Compound; Space group; Method; Result
Tl3NbS4; P-1, no. 2; r2SCAN+rVV10; "mean Bader charge (Tl) 0.62 e; mean Bader charge (Nb) 1.91 e; mean Bader charge (S) -0.94 e"
Ti9Ni2Ru18B8; P4/mbm, no. 127; r²SCAN; "mean Bader charge (Ti) 1.49 e; mean Bader charge (Ni) 0.17 e; mean Bader charge (Ru) -0.66 e; mean Bader charge (B) -0.24 e"
Ho5PdSb2; Pnma, no. 62; r2SCAN+rVV10; "mean Bader charge (Ho) 1.27 e; mean Bader charge (Pd) -2.48 e; mean Bader charge (Sb) -1.94 e"
CeCoAl; C2/m, no. 12; r²SCAN; "mean Bader charge (Ce) 1.00 e; mean Bader charge (Co) -1.52 e; mean Bader charge (Al) 0.52 e"
FeCuZn6; P4/mmm, no. 123; r²SCAN; "mean Bader charge (Fe) 0.10 e; mean Bader charge (Cu) -0.16 e; mean Bader charge (Zn) 0.01 e"
Sc3Hf4ZrN8; R-3m; r²SCAN; "mean Bader charge (Sc) 1.76 e; mean Bader charge (Hf) 2.13 e; mean Bader charge (Zr) 1.99 e; mean Bader charge (N) -1.98 e"
CaSc2Zr3N6; C2/m, no. 12; r²SCAN; "mean Bader charge (Ca) 1.37 e; mean Bader charge (Sc) 1.81 e; mean Bader charge (Zr) 2.16 e; mean Bader charge (N) -1.91 e"
C14H18Cl2N2O2Pd; P21/c, no. 14; r2SCAN+rVV10; "mean Bader charge (N) -1.12 e; mean Bader charge (H) 0.15 e; mean Bader charge (Pd) 0.70 e; mean Bader charge (C) 0.17 e; mean Bader charge (O) -1.16 e; mean Bader charge (Cl) -0.59 e"
LiRhIn2; Fm-3m, no. 225; r²SCAN; "mean Bader charge (Li) 0.85 e; mean Bader charge (Rh) -1.15 e; mean Bader charge (In) 0.15 e"
Mn2VSe4; C2/m, no. 12; r²SCAN; "mean Bader charge (Mn) 1.18 e; mean Bader charge (V) 1.34 e; mean Bader charge (Se) -0.93 e"
BaLaCoO4; Cm, no. 8; r2SCAN+U; "mean Bader charge (Ba) 1.53 e; mean Bader charge (La) 2.11 e; mean Bader charge (Co) 1.49 e; mean Bader charge (O) -1.28 e"
Mg2ZnGa2; Amm2; r²SCAN; "mean Bader charge (Mg) 1.54 e; mean Bader charge (Zn) -0.77 e; mean Bader charge (Ga) -1.16 e"
BaCuCrTe3; Cmcm, no. 63; r2SCAN+rVV10; "mean Bader charge (Ba) 1.37 e; mean Bader charge (Cu) 0.17 e; mean Bader charge (Cr) 1.04 e; mean Bader charge (Te) -0.86 e"
Y3Mg3PdSi2; P-62m, no. 189; r²SCAN; "mean Bader charge (Y) 1.58 e; mean Bader charge (Mg) 1.43 e; mean Bader charge (Pd) -3.75 e; mean Bader charge (Si) -2.64 e"
Y3Pt4Ge6; P21/m; r²SCAN; "mean Bader charge (Y) 1.78 e; mean Bader charge (Pt) -1.41 e; mean Bader charge (Ge) 0.05 e"
Cu2Cr2O7 (copper(I) dichromate); Fdd2, no. 43; r2SCAN+U; "mean Bader charge (Cu) 1.25 e; mean Bader charge (Cr) 2.14 e; mean Bader charge (O) -0.97 e"
LaNi2RuB; P4/mmm, no. 123; r²SCAN; "mean Bader charge (La) 1.33 e; mean Bader charge (Ni) -0.18 e; mean Bader charge (Ru) -0.49 e; mean Bader charge (B) -0.49 e"
C7H8AgN5O3; P-1, no. 2; r2SCAN+rVV10; "mean Bader charge (Ag) 0.66 e; mean Bader charge (C) 0.52 e; mean Bader charge (O) -0.58 e; mean Bader charge (N) -0.67 e; mean Bader charge (H) 0.10 e"
ReTe2Cl12; P-1, no. 2; r2SCAN+rVV10; "mean Bader charge (Re) 1.84 e; mean Bader charge (Te) 1.87 e; mean Bader charge (Cl) -0.46 e"
Rh3Pt2Ga3; Immm, no. 71; r²SCAN; "mean Bader charge (Rh) -0.49 e; mean Bader charge (Pt) -0.38 e; mean Bader charge (Ga) 0.75 e"
NiCr5S8; P-1, no. 2; r²SCAN; "mean Bader charge (Ni) 0.79 e; mean Bader charge (Cr) 1.37 e; mean Bader charge (S) -0.96 e"
La6FeAl2; P-62m, no. 189; r²SCAN; "mean Bader charge (La) 0.82 e; mean Bader charge (Fe) -1.59 e; mean Bader charge (Al) -1.65 e"
La3PTe2; C2/c, no. 15; r2SCAN+rVV10; "mean Bader charge (La) 1.56 e; mean Bader charge (P) -1.90 e; mean Bader charge (Te) -1.39 e"
Na3Zn2O4; Pnnm, no. 58; r²SCAN; "mean Bader charge (Na) 0.86 e; mean Bader charge (Zn) 1.24 e; mean Bader charge (O) -1.27 e"
CrU2Se6; P21/c, no. 14; r²SCAN; "mean Bader charge (Cr) 1.21 e; mean Bader charge (U) 1.99 e; mean Bader charge (Se) -0.87 e"
MnSe; P4/nmm; r2SCAN+rVV10; "mean Bader charge (Mn) 1.02 e; mean Bader charge (Se) -1.02 e"
CeBr2F; R3m; r2SCAN+rVV10; "mean Bader charge (Ce) 2.13 e; mean Bader charge (Br) -0.66 e; mean Bader charge (F) -0.81 e"
ordered Ba0.25Sr0.5Ca0.25; Fm-3m, no. 225; r²SCAN; "mean Bader charge (Ba) 0.44 e; mean Bader charge (Sr) 0.50 e; mean Bader charge (Ca) -1.43 e"
Sr2TiO4 (strontium orthotitanate); P21/c, no. 14; r²SCAN; "mean Bader charge (Sr) 1.62 e; mean Bader charge (Ti) 2.15 e; mean Bader charge (O) -1.34 e"
MgIn3Sn; P21/c, no. 14; r²SCAN; "mean Bader charge (Mg) 1.47 e; mean Bader charge (In) -0.23 e; mean Bader charge (Sn) -0.77 e"
CaSc2O4; Fd-3m; r²SCAN; "mean Bader charge (Ca) 1.57 e; mean Bader charge (Sc) 2.08 e; mean Bader charge (O) -1.43 e"
Cs4Mg3H10; Cmce, no. 64; r²SCAN; "mean Bader charge (Cs) 0.78 e; mean Bader charge (Mg) 1.65 e; mean Bader charge (H) -0.81 e"